DFT results

With r2SCAN+rVV10, we obtain for the niobium pentoxide (100) (B-type pentoxide structure)–platinum(111) interface a spacing of 2.04 Å.
With r2SCAN+rVV10, we obtain for the lanthanum scandate (100) (orthorhombic perovskite structure)–molybdenum(110) interface a spacing of 1.65 Å.
Calculations on the titanium dioxide (110) (rutile structure)–rhodium(111) interface with r2SCAN+rVV10 yield a spacing of 1.79 Å.
Calculations on the tantalum nitride (110) (rock salt structure)–copper(001) interface with r2SCAN+rVV10 yield a spacing of 2.01 Å.
Calculations on the zirconia(100) (polar orthorhombic hafnia structure)–gold(001) interface with r2SCAN+rVV10 yield a spacing of 2.23 Å.
Calculations on the yttrium fluoride (111) (β-YF3 structure)–ruthenium(0001) interface with r2SCAN+rVV10 yield a spacing of 2.05 Å.
Calculations on Bi(0001) on Li2O(111) (antifluorite structure) with r2SCAN+rVV10 yield a spacing of 2.90 Å.
With r2SCAN+rVV10, we obtain for the lanthanum aluminate (10−14) (rhombohedral perovskite structure)–nickel monoaluminide (110) interface a spacing of 2.10 Å.
Calculations on the hafnium oxide (001) (baddeleyite structure)–lead(001) interface with r2SCAN+rVV10 yield a spacing of 2.39 Å.
With r2SCAN+rVV10, we obtain for the ZrO2-terminated barium zirconate (001) (cubic perovskite structure)–osmium(0001) interface a spacing of 2.24 Å.
With r2SCAN+rVV10, we obtain for Ir(111) on Zr-ended SrZrO3(010) (orthorhombic perovskite structure) a spacing of 2.15 Å.
Calculations on Y(0001) on CaF2(110) (fluorite structure) with r2SCAN+rVV10 yield a spacing of 2.55 Å.